Calculated properties

a 4-atom Mo nanocluster on the hydroxylated α-Al<sub>2</sub>O<sub>3</sub>(0001) surface carrying 15.3 bridging OH per nm² (unreacted with the surface) was studied in DFT (PBEsol) (remark: the same calculation in r2SCAN+rVV10 missed its lab check; the flat form isn't level), where its energy of the heaped or upright form less the flat-lying form equals -0.11 eV. the gas-phase oxidative addition CoCp(CO) + HCl → CoHCpCl(CO) was studied in r²SCAN-D4//ωB97X-D3(BJ) (remark: the same calculation in ωB97M-V missed its lab check on activation energies), where its ΔH‡(298 K) relative to separated reactants on the triplet surface equals 9.7 kJ mol⁻¹.